We ran MS2 on a freestanding sheet of ordered ZrSe₁.₅S₀.₅ (+1.5% biaxial strain in its plane) and found that its harmonic average of the effective mass of holes over crystal directions is 0.224 m_e, its elastic strain energy is 4.086 meV atom⁻¹ and its average in-plane stress (tensile positive) is 1.202 N/m.
When ordered Ta₁.₅Nb₀.₅O₅ (space group #6) is calculated with r²SCAN, the harmonic average of the effective mass of holes over crystal directions is 4.870 m_e.
We ran LDA on CuAu-ordered GaP₀.₅As₀.₅ and found that its harmonic average of the effective mass of holes over crystal directions is 0.125 m_e.
When ScZnInO₄ (space group #160) is calculated with r²SCAN+rVV10, the harmonic average of the effective mass of holes over crystal directions is 2.027 m_e.